{"formula": "CuDySb2", "sg": "P4/nmm", "xc": "r2SCAN", "λ at the reflectance dip [nm]": 470, "reflectance at the dip [%]": 46}
{"formula": "Sm5Ge3C", "sg": "P6_3/mcm", "xc": "r2SCAN", "λ at the reflectance dip [nm]": 680, "reflectance at the dip [%]": 40}
{"formula": "Bi4ZnMgCa2", "sg": "I-4m2", "xc": "r2SCAN+rVV10", "λ at the reflectance dip [nm]": 720, "reflectance at the dip [%]": 32}
{"formula": "GaCu3Ti", "sg": "Cmcm", "xc": "r2SCAN", "λ at the reflectance dip [nm]": 440, "reflectance at the dip [%]": 41}